MACE-MPA-0 (machine-learned potential) predicts that Cu4Zn2Si2TeSe7 (Cc) (middle pair) has a pair association energy (negative favors association) of -0.049 eV.

HISS gives trigonal Ta4Nb2Si2C7P (P3m1) (two widely spaced dopants) (remark: doubtful: it includes the strain energy of another functional's geometry) a pair association energy (negative favors association) of -1.315 eV.

DFT (LDA) gives monoclinic Ga7SeN8 (Cm) (two widely spaced dopants) (remark: doubtful: it includes the strain energy of another functional's geometry) a pair association energy (negative favors association) of -0.412 eV.

SevenNet-0 (machine-learned potential) predicts that triclinic Ni5SbGe2S8 (P1) (dopants on nearby sites) (remark: doubtful: the cells may differ in a second way, such as a distortion that only some of them made, so their differences needn't come from the stated change) has a pair association energy (negative favors association) of -1.038 eV.

DFT-PBEsol gives monoclinic La6Cu3Zn10In2Ga9 (P2) (dopants on nearby sites) (remark: doubtful) a pair association energy (negative favors association) of 0.095 eV.

MS0 gives triclinic Ca2Hf2Ge2O9Cl (P1) (dopants on nearby sites) (remark: doubtful: it includes the strain energy of another functional's geometry) a pair association energy (negative favors association) of -3.022 eV.

HSE12s gives monoclinic Sr4Pt2Cu6PbAs7 (Cm) (two widely spaced dopants) (remark: doubtful: it includes the strain energy of another functional's geometry) a pair association energy (negative favors association) of 0.164 eV.

HISS gives triclinic Mg9AlPd4Cu2 (P1) (dopants on nearby sites) (remark: doubtful: it includes the strain energy of another functional's geometry) a pair association energy (negative favors association) of 0.049 eV.

DFT-PBEsol gives Cs3Ca3SeI8 (Cm) (far pair) (remark: doubtful: the reference from which the result counts may be unsound) a pair association energy (negative favors association) of 0.007 eV.